{"compound": "slab model of the monoclinic HfO2 (-101) surface (P21/c, free-standing, 3 cation layers)", "system": "nothing adsorbed on either face", "method": "HSE06 on r2SCAN+rVV10 geometries", "remark": "not checked against measurements; the film left that phase as it relaxed, and what it became depends on the search", "surface excess energy per unit area relative to the parent crystal, averaged over both sides [J/m^2]": 1.283, "energy difference E − E_m (m: bulk monoclinic P21/c phase) [meV per cation]": 926.2, "magnitude of the vacuum potential step across the slab [eV]": 0.00}
{"compound": "a free-standing (011) film of 8 cation layers cut from polar orthorhombic (Pca21) Hf0.5Zr0.5O2", "system": "polar axis c, Hf and Zr in alternate planes, in-plane lattice relaxed, with areas as cut, bare, faces named by its polarization as cut", "method": "one-shot HSE06 on r2SCAN+rVV10 orbitals and geometries", "remark": "not checked against measurements; the film left that phase as it relaxed, and what it became depends on the search", "surface excess energy per unit area relative to the parent crystal, averaged over both sides [J/m^2]": 0.917, "energy difference E − E_m (m: bulk monoclinic P21/c phase) [meV per cation]": 334.2}
{"compound": "a free-standing (111) film of 5 cation layers cut from polar orthorhombic (Pca21) ZrO2", "system": "polar axis c, with 1 × (O added as a peroxide) on each face per 46 Å² cell", "method": "LDA on r2SCAN+rVV10 geometries", "remark": "not checked against measurements; includes the effect of the field from its faces' net charge; it may have no barrier to the lower form; only metastable", "surface excess energy per unit area relative to the parent crystal and gaseous O2 at 0 K, averaged over both sides [J/m^2]": 1.510, "total energy referenced to the bulk monoclinic (P21/c) crystal and isolated O2 molecules at T = 0 K [meV per cation]": 471.2, "adsorption energy per O atom as peroxide, relative to the bare film and O2 (negative if favorable) [eV]": -0.070}